Calculated properties

amorphous Si3N4 with 4.3 NH2 and 4.3 NH per nm², carrying the product of Ru(chd)(CO)3 → Ru(chd)(CO)2* + CO, reaction Ru(chd)(CO)2* + H2 → Ru(chd)(CO)(H2)* + CO (with the co-reactant's H-H bond parted), A = 1.16 nm² per cell / r²SCAN+rVV10 (remark: its edge-sharing tetrahedra may be unusually reactive; one patch of a glass that a learned potential made; the slab has a lower form) / length of the new Ru-H bond in the product: 1.57 Å